PBEsol gives Mn<sub>2</sub>PtIn (space group F-43m) (on the lattice of Mn2CoIn) a mean distance to the nearest neighbour of 2.580 Å and a mean distance from the Pt site to its 8 nearest neighbours of 2.580 Å.

r2SCAN gives HgTe (space group F-43m) (-3% biaxial strain in the (110) plane, other dimensions held) a mean distance to the nearest neighbour of 2.792 Å, a shortest distance from Te to its first shell of neighbours of 2.792 Å and a longest distance from Te to its first shell of neighbours of 2.793 Å.

PBEsol gives AuIn<sub>3</sub>Bi<sub>3</sub> (space group Fmm2) (on the lattice of CuIn3Bi3) a mean distance to the nearest neighbour of 3.106 Å and a mean distance from the Au site to its 12 nearest neighbours of 3.108 Å.

r2SCAN predicts that SnPtS<sub>4</sub> (space group Imma) (on the lattice of SnPtSe4) has a mean distance to the nearest neighbour of 2.468 Å and a mean distance from the S site to its 3 nearest neighbours of 2.541 Å.

r2SCAN predicts that Mo3Au2 (space group I4/mmm) (on the lattice of Nb3Au2) has a mean distance to the nearest neighbour of 2.743 Å and a mean distance from the Mo site to its 14 nearest neighbours of 2.995 Å.

HSE06 predicts that α-cristobalite SiO<sub>2</sub> (space group P4<sub>1</sub>2<sub>1</sub>2) (+1.5% shear strain between [001] and [110]) has a mean distance to the nearest neighbour of 1.608 Å, a shortest distance from Si to its first shell of neighbours of 1.607 Å and a longest distance from Si to its first shell of neighbours of 1.611 Å.

r2SCAN+rVV10 gives As<sub>2</sub>STe<sub>2</sub> (space group R-3m) (on the lattice of Sc2STe2) a mean distance to the nearest neighbour of 2.765 Å and a mean distance from the As site to its 6 nearest neighbours of 2.769 Å.

r2SCAN predicts that Sn7SiC4 (space group P3m1) has a mean distance to the nearest neighbour of 2.118 Å, a lattice constant a of 3.476 Å, a lattice constant c of 25.06 Å and a mean distance from the Sn site to its first shell of neighbours of 2.583 Å.

r2SCAN predicts that TaHfW<sub>4</sub> (space group C2/m) (on the lattice of TaNbW4) has a mean distance to the nearest neighbour of 2.733 Å and a mean distance from the Hf site to its 8 nearest neighbours of 2.834 Å.

r2SCAN+rVV10 predicts that SnGe<sub>3</sub>Se<sub>2</sub>Te<sub>2</sub> (space group R3m) (-2.25% uniaxial strain along [1-100], other dimensions held) has a mean distance to the nearest neighbour of 2.749 Å, a shortest distance from Ge to its first shell of neighbours of 2.653 Å and a longest distance from Ge to its first shell of neighbours of 3.180 Å.

PBEsol predicts that Co5Al (space group P-62m) (+2% biaxial strain in the (0001) plane, other dimensions held) has a mean distance to the nearest neighbour of 2.480 Å, a shortest distance from Al to its first shell of neighbours of 2.506 Å and a longest distance from Al to its first shell of neighbours of 2.529 Å.

HSE06 predicts that wurtzite ZnTe (space group P63mc) (-2.4% biaxial strain in the (10-10) plane, other dimensions held) has a mean distance to the nearest neighbour of 2.614 Å, a shortest distance from Te to its first shell of neighbours of 2.614 Å and a longest distance from Te to its first shell of neighbours of 2.625 Å.

r2SCAN predicts that Ga<sub>2</sub>TeSe<sub>2</sub> (space group P1) (+2.4% biaxial strain in the (001) plane, other dimensions held) has a mean distance to the nearest neighbour of 2.443 Å, a shortest distance from Se to its first shell of neighbours of 2.356 Å and a longest distance from Se to its first shell of neighbours of 2.507 Å.

r2SCAN gives CuMnO<sub>2</sub> (space group P-1) (+2% biaxial strain in the (001) plane, other dimensions held) a mean distance to the nearest neighbour of 1.865 Å, a shortest distance from Mn to its first shell of neighbours of 1.940 Å and a longest distance from Mn to its first shell of neighbours of 1.954 Å.

r2SCAN gives In<sub>2</sub>BiTe (space group P4/mmm) (on the lattice of In2BiSe) a mean distance to the nearest neighbour of 3.015 Å and a mean distance from the Te site to its 6 nearest neighbours of 3.036 Å.

PBEsol gives LuZrSbO<sub>6</sub> (space group P312) (on the lattice of LaZrSbO6) a mean distance to the nearest neighbour of 2.087 Å and a mean distance from the Lu site to its 6 nearest neighbours of 2.376 Å.

HSE06 gives Ba<sub>2</sub>CdAs<sub>2</sub> (space group Ibam) (+1.5% shear strain between [001] and [010]) a mean distance to the nearest neighbour of 2.995 Å, a shortest distance from Cd to its first shell of neighbours of 2.756 Å and a longest distance from Cd to its first shell of neighbours of 2.771 Å.

r2SCAN predicts that a 2D slab of HfZrTaS<sub>6</sub> (-1.2% biaxial strain in its plane) has a mean distance to the nearest neighbour of 2.493 Å, a height between the outermost atoms of 3.006 Å, a shortest distance from Zr to its first shell of neighbours of 2.541 Å and a longest distance from Zr to its first shell of neighbours of 2.570 Å.

HSE06 gives a 2D slab of ordered SnSe<sub>0.5</sub>Te<sub>0.5</sub> (-1.2% biaxial strain in its plane) a mean distance to the nearest neighbour of 2.815 Å, a height between the outermost atoms of 9.293 Å, a shortest distance from Se to its first shell of neighbours of 2.736 Å and a longest distance from Se to its first shell of neighbours of 2.838 Å.

r2SCAN gives CaIn<sub>3</sub> (space group Pm-3m) (on the lattice of CaPb3) a mean distance to the nearest neighbour of 3.481 Å and a mean distance from the In site to its 12 nearest neighbours of 3.481 Å.

PBEsol gives NbCoNiAl (space group F-43m) (-1.5% biaxial strain in the (001) plane, other dimensions held) a mean distance to the nearest neighbour of 2.530 Å, a shortest distance from Ni to its first shell of neighbours of 2.530 Å and a longest distance from Ni to its first shell of neighbours of 2.530 Å.

r2SCAN gives BaIn6Si2 (space group P4/mmm) (on the lattice of BaIn6Al2) a mean distance to the nearest neighbour of 2.968 Å and a mean distance from the Si site to its 5 nearest neighbours of 2.835 Å.

r2SCAN predicts that GaSnBi (space group I4mm) (+1% biaxial strain in the (100) plane, other dimensions held) has a mean distance to the nearest neighbour of 3.067 Å, a shortest distance from Bi to its first shell of neighbours of 3.154 Å and a longest distance from Bi to its first shell of neighbours of 3.644 Å.

r2SCAN gives Li2MnSnSe4 (space group I-4) (+3% biaxial strain in the (110) plane, other dimensions held) a mean distance to the nearest neighbour of 2.578 Å, a shortest distance from Li to its first shell of neighbours of 2.606 Å and a longest distance from Li to its first shell of neighbours of 2.676 Å.